Simulation summary

1. SiSn (space group P-6m2): SOGGA11 theoretical band gap 0.00 eV
2. CuInSiS4 (space group I-4): HSE06 hybrid DFT theoretical band gap 2.81 eV
3. TiCu$_{7}$ (space group Fm$\bar{3}$m, No. 225): HSE06 hybrid DFT theoretical band gap 0.00 eV
4. BiSbAlS$_{4}$Br (space group Cm, No. 8): B1WC theoretical band gap 2.32 eV
5. LiSH (space group Ama2): HSE06 hybrid DFT theoretical band gap 4.67 eV
6. Al$_{6}$As$_{5}$Sb (space group P3m1, No. 156): DFT-LDA theoretical band gap 0.56 eV
7. ScHfO2 (space group P63/mmc): HISS theoretical band gap 0.00 eV
8. Sn2TaS3Te3 (space group P3m1): rVV10 theoretical band gap 0.00 eV
9. TlZnRhI$_{6}$ (space group P312, No. 149): DFT (PBEsol) theoretical band gap 1.02 eV
10. Nb$_{2}$TiSiC$_{4}$ (space group P3m1, No. 156), +2.4% uniaxial deformation along [11$\bar{2}$0], cell otherwise fixed: DFT (PBEsol) theoretical band gap 0.00 eV
11. W2ZrTiN4 (space group P3m1): HSEsol theoretical band gap 0.00 eV
12. Na$_{2}$LaTlI$_{6}$ (space group R3, No. 146): vdW-DF theoretical band gap 2.51 eV
13. GaAl$_{2}$P$_{3}$ (space group I$\bar{4}$m2, No. 119): HSE06 hybrid DFT theoretical band gap 2.29 eV
14. hexagonal AgTi3N2 (space group P6_3/mmc): HISS+SOC theoretical band gap 0.00 eV
15. NbCu2Al (space group P4mm): HSE03 theoretical band gap 0.00 eV
16. ordered Mg$_{0.6}$Zn$_{0.4}$O (space group C2/m, No. 12): HSE06 hybrid DFT theoretical band gap 4.39 eV